With r2SCANh, we obtain for ordered Hf0.5Zr0.5O2 (I41md) a formation energy of -3.75 eV per atom. With DFT (PBEsol), we obtain for ScZrTi2N5 (Cm) a formation energy of -1.69 eV per atom.